* lithium manganese vanadium fluoride (LiMnVF6) (space group P321): r2SCAN+U magnitude of CQ(V) 11.1 MHz, highest-frequency V NQR line 2.31 MHz
* Ni2VGa intermetallic (space group I4/mmm): r²SCAN magnitude of CQ(V) 3.18 MHz, highest-frequency V NQR line 0.680 MHz, EFG tensor eigenvalue Vzz for Ga 2.87 ×10²¹ V/m², EFG asymmetry parameter η at the Ga site 0.00, magnitude of CQ(Ga) 11.9 MHz, highest-frequency Ga NQR line 5.94 MHz